near-interface N dangling bond back-bonded to two Si for Si3N4 on polar GaN faces, 5.5 Å into the amorphous Si3N4 from interface 1, the Ga face, (0001), of GaN against Si3N4, total charge 0, reaction: N• + H2 → N-H + H | r2SCAN + harmonic transition-state theory (remark: one path at one site in one model; the released atom ends up bonded, not free; only H's modes are counted; no tunnelling; not checked against measurements) | kinetic isotope effect on the reverse rate, hydrogen over deuterium (at 125 °C) 1.8 | kinetic isotope effect on the reverse rate, hydrogen over deuterium (at 400 °C) 1.5
As DB (AsGaIn back-bonded) near Al2O3/In0.5Ga0.5As(001) with As termination, 1.4 Å into the In0.5Ga0.5As from interface 2, the lower As-terminated (001) face of In0.5Ga0.5As against Al2O3, total charge 0, reaction: As• + NH3 → As-NH2 + H | r2SCAN + harmonic transition-state theory (remark: one path at one site in one model; the bonds that change differ from those named; the released atom ends up bonded, not free; the products have a lower arrangement; only H's modes are counted, with one too many at the saddle; no tunnelling; not checked against measurements) | kinetic isotope effect on the reverse rate, hydrogen over deuterium (at 125 °C) 1.4 | kinetic isotope effect on the reverse rate, hydrogen over deuterium (at 400 °C) 1.2